DFT-r2SCAN predicts that Ge1 Y2 Zn5 (Cmcm) has a unscreened plasma energy of free electrons of 3.31 eV, a least unscreened plasma energy over polarisations of 2.08 eV, a lowest plasmon of 13.95 eV, a plasmonic quality −ε1/ε2 at 633 nm of 0.06, a sunlight absorbed by an opaque piece of 43 % and a daylight through a 10 nm film of 25 %. DFT-r2SCAN gives C2 Nb1 Sc1 (P63/mmc) a resistivity times mean free path along worst axis of 28.7 ×10⁻¹⁶ Ω m². DFT-r2SCAN predicts that B1 Ca1 Pt3 (P-6m2) has an electrons per atom (filled shells, Pt 5d) of 9.0, a band centre from the Fermi level (filled shells, Pt 5d) of -3.93 eV, an electrons per atom (filled shells, B 2p) of 2.6 and a band centre from the Fermi level (filled shells, B 2p) of -5.45 eV. r2SCAN + SOC predicts that Ag1 La1 Se2 (Pm) has a valence spin splitting of 0.00 meV, a conduction spin splitting of 0.00 meV and a conduction spin splitting coefficient α of 0.14 eV Å.